Computed values

When a defect pair of a tellurium dopant on a phosphorus site and an oxygen dopant on a phosphorus site in cubic GaP (charge +1, spin 1/2, about C1 symmetry, nucleus: Te with 4 Ga at 2.63 to 2.67 Å, part of the defect, 4.43 Å from the atom with the most spin) is calculated with hybrid DFT (HSE06) (remark: this charge is never the stable one; the isotropic part lacks core polarization; in a test radical the isotropic part was over 25% off the all-electron value), the ¹²⁵Te isotropic hyperfine parameter a is -2.42 MHz and the anisotropic ¹²⁵Te hyperfine constant b (A∥ = a + 2b) is -8.34 MHz.
When the reaction H(g) → H(surface) on H adsorbed on clean NbN(100), coverage 5.2 nm⁻² (0.78 nm² cell) is calculated with RPBE//r2SCAN+rVV10 (remark: not checked against measurements; a rebuilt layer, which a real surface needn't reach), the coverage-averaged reaction energy, 0 → this coverage is -2.21 eV.
We ran rev-vdW-DF2 on the band of the bend of OH bonded to two Hf (the lower in wavenumber of 2 such; one mode per cell) at the reacting site before the step O-H* + GaEt3 → O-GaEt2* + C2H6 on hydroxylated (-111) surface of monoclinic HfO2 with 2.3 terminal OH/nm² and 2.3 bridging OH/nm² (1.3 nm² cell) (remark: not checked against measurements) and found that its infrared intensity per cell for polarization perpendicular to the surface is 29 km/mol.
We ran r2SCAN ΔSCF on r2SCAN+rVV10 geometries on a C atom (bonded to O and Co, and to O of the surface) of intact adsorbed CoCp(CO)2 on bare monoclinic ZrO2(-111) (coverage 0.75 per nm²) (remark: its lab check passed, but had no case like this; less sure, as electrons probably drifted into a level that the hole pulls down) and found that its BE(C 1s) relative to E_vac of the surface prior to adsorption (single-line experimental calibration) is 291.93 eV.
When Sb on N's site in wurtzite AlN (P63mc) (net spin 1 μB at charge +5 and 0 μB at charge +4, in a metastable form at charge +4) is calculated with DFT (r2SCAN) (remark: one charge is never the lowest (negative U); the spin is unsure; an unsure charge correction; such values missed their lab check), the energy released on relaxing charge state +5 from the equilibrium geometry of charge state +4 to its own is 1.16 eV and the energy released on relaxing charge state +4 from the equilibrium geometry of charge state +5 to its own is 1.14 eV.
We ran hybrid DFT (HSE06) on Si on Te's site in Mg3CdTe4 (P-43m) (an ordered alloy) and found that its nearest-neighbour Si–Cd distance, charge state -2 is 2.49 Å and its Si displacement from the ideal lattice site, charge state -2 is 0.18 Å.
We ran DFT (r2SCAN) on an O atom (neighbours Ga at 1.80 Å (which has 4 O), Zn at 1.96 Å (4 O), Zn at 1.99 Å (5 O); 3.98 Å from the defect) at an O vacancy holding one H (charge -1; as H on metal; the missing O was bonded to 2 In and 2 Zn; nearest metals In at 1.7 Å, Zn at 1.9 Å, In at 2.1 Å, Zn at 2.4 Å and Ga at 3.4 Å) in amorphous InGaZnO4 (cooled at 3 K/ps) (remark: such values missed their lab check; a learned potential made the glass; it may ionize in a larger cell; metals trap two of the electrons, and in HSE06 such forms are almost never as stable as charge +1) and found that its C_Q(¹⁷O) is -4.61 MHz and its quadrupolar asymmetry parameter η_Q is 0.86.
We ran DFT (r2SCAN) on trigonal Al3Ni2 (P-3m1) (remark: not checked against measurements) and found that its area-normalized bulk ballistic conductance G_bal/A along [10-10] at 300 K is 0.575 ×10¹⁵ S/m².
When a defect pair of an iron dopant on a gallium site and a fluorine dopant on an oxygen site in β-Ga2O3 (charge 0, spin 2, on the O site with 3 Ga at a mean 1.91 Å and the Ga site with 6 O at a mean 2.00 Å, about C1 symmetry, nucleus: Ga with 4 O at 1.81 to 1.86 Å, 3.37 Å from the atom with the most spin) is calculated with hybrid DFT (HSE06), the ⁶⁹Ga quadrupole coupling constant is 17.6 MHz, the electric field gradient asymmetry parameter is 0.45, the Voronoi spin population of the atom is 0.005 electrons, the s-orbital spin population in the atom's PAW sphere is 0.002 electrons, the PAW-sphere p spin population of the atom is 0.003 electrons and the N_d↑ − N_d↓ in the atom's PAW sphere is 0.001 electrons.
When cleavage through a sheet of As on Si sites in the (111) plane of Si (Fd-3m) (7.8 As per nm² or 1 per primitive cell of the plane, neutral cell, cut between atomic planes 2.36 Å apart) is calculated with r2SCAN+rVV10 on r2SCAN geometries (remark: not checked against measurements; the guests' form in the crystal is probably only metastable), the E_seg per As atom (bulk → relaxed cleavage surface, negative values weaken cohesion) is -2.05 eV, the change in relaxed work of separation ΔW_sep/W_sep,0 relative to the pure crystal is -75.1 % and the energy per unit cross-sectional area to cleave into two relaxed surfaces is 0.846 J m-2.
When gaseous AsH2(tBu) (name: (tert-butyl)arsine) is calculated with G0W0@ωB97X-D3(BJ)//ωB97X-D3(BJ) (remark: not checked against measurements), the negative of the energy of occupied level 10 relative to vacuum, counted from the highest, degenerate levels grouped is 20.2 eV, the negative of the energy of occupied level 11 relative to vacuum, counted from the highest, degenerate levels grouped is 22.5 eV and the negative of the energy of occupied level 12 relative to vacuum, counted from the highest, degenerate levels grouped is 25.6 eV.
When a silver dopant on a hafnium site in ZrHfO4 (Pc) (polar orthorhombic phase, Hf and Zr in alternate (001) planes, charge -2, spin 1/2, about C1 symmetry, nucleus: Ag with 5 O at 2.10 to 2.43 Å, part of the defect and with the most spin) is calculated with r2SCAN on HSE06 geometries (remark: transition-metal guests' couplings missed their lab check; the orbital term is left out, and may be large), the isotropic hyperfine coupling constant of ¹⁰⁷Ag is 106 MHz and the anisotropic ¹⁰⁷Ag hyperfine constant b (A_∥ = a + 2b) is 31.5 MHz.
When the reaction CoH(PF3)4* → Co(PF3)4* + H* on Si-terminated CoSi2(111) precovered with 16.1 Si per nm² (1.49 nm² cell) is calculated with optB88-vdW//rev-vdW-DF2 (remark: the same calculation in rev-vdW-DF2 missed its lab check on clean surfaces' barriers; no saddle, and the path may rise further), the forward barrier on the proposed reaction coordinate, measured from the adsorbed reactant is 0.24 eV and the barrier along the proposed path, relative to the gas-phase reactant is -0.48 eV.
When an O atom (in C9H21O3Ti; bonded to C and Ti) of the adsorbed product of the step Ti(OiPr)4 → Ti(OiPr)3* + OiPr* on clean wurtzite ZnO(10-10) (coverage 0.75 per nm²) is calculated with r2SCAN ΔSCF on r2SCAN+rVV10 geometries (remark: not checked against measurements; the product may have lower forms), the O 1s core-level shift (CLS) vs. O bonded to C and Ti in gas-phase Ti(OiPr)4 is 0.79 eV, the initial-state part of the O 1s shift (relative to O bonded to C and Ti in gaseous Ti(OiPr)4) is 1.99 eV and the final-state (screening) part of the O 1s shift (relative to O bonded to C and Ti in gaseous Ti(OiPr)4) is -1.20 eV.
We ran DFT (r2SCAN) on an O atom (bonded to 2 Ga and 1 Zn; 3.27 Å from the defect) at an O vacancy (charge +2; the missing O was bonded to 1 Ga and 3 Zn; nearest metals Zn at 2.2 Å, Ga at 2.3 Å, Zn at 2.5 Å, Zn at 2.6 Å and Ga at 3.1 Å) in amorphous In-Ga-Zn-O (In:Ga:Zn = 1:3:6) (remark: not checked against measurements; a learned potential made the glass; includes a lasting rearrangement of the glass; without the cell's charged background, about 0.2 eV higher per unit of positive charge; with the core hole its sign may differ) and found that its initial-state ΔBE(O 1s) vs. the O mean in the defect-free film is 0.16 eV and its O 1s binding energy shift in the initial-state approximation, relative to the same atom without the defect is 0.30 eV.
We ran hybrid DFT (HSE06) on Sc on Si's site next to interstitial H in 4H-SiC (P63mc) (in its lowest form at each charge) (remark: not checked against measurements) and found that its relaxation volume ΔV_rel of the 0 charge state is 10.9 Å³, its strain derivative of the formation energy in charge state 0 under tensile biaxial strain in the (001) plane is -328 meV/%, its strain derivative of the defect formation energy for uniaxial stress along [100] (tensile strain positive), charge state 0, minimum over defect orientations is -140 meV/% and its strain sensitivity of the defect formation energy under [100] uniaxial tensile stress, signed maximum over orientations (q = 0) is -125 meV/%.
When H2 dissociation (H2* → 2 H*) on Ir(111) with 2.9 preadsorbed PF3 per nm² (1.03 nm² cell) is calculated with rev-vdW-DF2 (remark: this method missed its lab check on clean surfaces' barriers; a stray imaginary mode, so a lower structure may lie near; the saddle is mainly another motion than the bond's breaking; the clean surface's value is doubtful), the ΔΔE_TS (covered − clean, each vs. gas phase) is 0.01 eV.
We ran hybrid DFT (HSE06) on C on Ge's site next to In on Ge's site in diamond-cubic Ge (Fd-3m) (at the measured lattice, charge -1, C3v symmetry, local vibrational mode: the highest of 2, 2-fold degenerate) and found that its harmonic vibrational frequency (64-site supercell, single k-point) is 552 1/cm.
When an extra Zr atom in hydrogenated amorphous silicon nitride (SiN:H) with 20% H (charge 0, mean over cells) is calculated with HSE06 on r2SCAN geometries (remark: not checked against measurements; the glass is a bond-switching model; a lower path may be missing; a saddle is unconfirmed; the guest binds to a flaw of the glass in some cells), the E_m for migration 10 Å away from the lowest-energy site is 5.20 eV.
We ran PBEsol (partly with r2SCAN force constants) + T-matrix on an arsenic dopant on an aluminum site in alpha-Al2O3 (charge +2) (remark: not checked against measurements; the defect's scattering is probably a little low; a charged defect's resonance can depend on the cell's size) and found that its ν_res, lowest resonant scattering frequency of phonons, sharp or broad, from phase shifts is 10 THz.
When an interstitial hydrogen atom in bixbyite Y2O3 (net spin 0 μB at charge +1 and 1 μB at charge 0) is calculated with hybrid DFT (HSE06) (remark: one charge is never the lowest (negative U); from an extrapolated curve; such values missed their lab check), the energy released on relaxing charge state 0 from the equilibrium geometry of charge state +1 to its own is 1.27 eV and the Huang–Rhys factor in charge state 0, starting from the geometry of charge state +1 is 34.
When a single Ag atom adsorbed on Rh(110) is calculated with transition-state theory on PBEsol (remark: the same calculation in r2SCAN+rVV10 missed its lab check on barriers), the adatom hop rate per path along the easy diffusion direction at 25 °C is 14000 s⁻¹, the adatom hop rate per path along the easy diffusion direction at 100 °C is 620000 s⁻¹, the adatom hop rate per path along the easy diffusion direction at 250 °C is 4.5e+07 s⁻¹ and the adatom hop rate per path along the easy diffusion direction at 400 °C is 4.8e+08 s⁻¹.
We ran r2SCAN-D4//ωB97X-D3(BJ) on the gas-phase ligand exchange Ti(CH3)CpCl2 + Al(CH3)3 → Ti(CH3)2CpCl + Al(CH3)2Cl (remark: not checked against measurements) and found that its enthalpy of reaction at 298 K is 17.4 kJ/mol.
We ran optB88-vdW on rev-vdW-DF2 geometries on an ordered monolayer of the phosphonic acid C6H7O3P (R-PO(OH)2 → RPO3H* + ½ H2, R = phenyl) on bare TiC(100) (3.57 molecules per nm², 1 per cell) (remark: not checked against measurements; noisy by about 0.05 eV) and found that its WF of the uncoated surface is 4.70 eV.